Calculated properties

Q: What does PET-OMat-S (machine-learned potential) give for the (100) surface of B19 MoIr (space group Pmma) (8.9 Å film)?
A: The specific surface energy is 2.3 J/m^2.

Task: estimate the PBEsol result for the (10$\bar{1}$0) surface of AuCuSn$_2$ (space group P$\bar{3}$m1) (d$_{slab}$ = 14.7 Å).
Answer: specific surface energy 0.8 J/m^2